At the r2SCAN+rVV10 level, the band of the antisymmetric C-H stretch of CH3 bonded to Si (6 modes per cell) at the reacting site before the step SiMe3* → SiMe2* + Me* (earlier: SiMe3(NMe2) dissociates at its bond to NMe2) on bare Al(111) (1.1 nm² cell) (remark: such values missed their lab check in r2SCAN+rVV10) shows a minimum harmonic wavenumber among the band's modes of 3059 cm^-1 and a max. harmonic freq. in the band of 3102 cm^-1.
According to r2SCAN+rVV10, the band of the bend of CH bonded to two C (the 5th highest in wavenumber of 9 such; 2 modes per cell) at the reacting site after the step Si-H* + SiPh(OMe)3 → Si-SiPh(OMe)2* + MeOH on Si(100)-(2×1), with one H on each dimer atom (1.2 nm² cell) (remark: the product may have lower forms) has a minimum harmonic wavenumber among the band's modes of 993 cm^-1 and a max. harmonic freq. in the band of 1009 cm^-1.